First-principles data

thulium scandium nickel silicide TmScNiSi₂ (space group C2/m) / PBE / volume per atom: 17 Å³ per atom
ordered SnSe₀.₂Te₀.₈ (space group C2/m) / LDA (remark: doubtful: it includes the strain energy of another functional's geometry) / formation energy from the elements: -0.3 eV/atom
Zn₇S₄Se₃ (space group R3m), +2.4% (0001) biaxial strain / PW91 / computed smallest valence-to-conduction band gap at the same k-point: 1.375 eV
cadmium indium aluminum oxide CdInAlO₄ (space group R3m) / LDA / hole effective mass (harmonic mean over directions): 2.479 mₑ / isotropic shear modulus μ (Hill approximation): 36.29 GPa / VRH-averaged elastic modulus E: 101.7 GPa / c11: 227.1 GPa / c12: 128.2 GPa